First-principles data

Crystal	System	Functional	Remark	Result
clean anatase-TiO2(101) slab	O atom (bonded to C) of intact adsorbed CO, adsorbed at a surface density of 0.86 × 10¹⁴ per cm²	r²SCAN+rVV10	-	oxygen–carbon bond length 1.12 angstrom; vertical distance above the highest heavy atom of the adsorbate-free surface 2.4 angstrom
α-quartz SiO2(0001) with 9.7 geminal silanols per nm²	O atom (in a molecule with no bond to the surface; bonded to C; accepting 2 H bonds from O) of intact adsorbed acetic acid, coverage 0.70 per nm²	r²SCAN+rVV10	-	oxygen–carbon bond length 1.23 angstrom; shortest H···acceptor distance among hydrogen bonds accepted from O 1.70 angstrom; vertical distance above the highest heavy atom of the adsorbate-free surface 1.4 angstrom
Ru(0001) with a quarter monolayer of atomic oxygen adsorbed at hcp hollows in a (2×2) arrangement	O atom (bonded to C; one of 3 alike) of intact adsorbed Cr(CO)6, adsorbed at a surface density of 0.99 × 10¹⁴ per cm²	r²SCAN+rVV10	at best metastable, as a reacted form is lower	oxygen–carbon bond length 1.14 angstrom; vertical distance above the highest heavy atom of the adsorbate-free surface 3.1 angstrom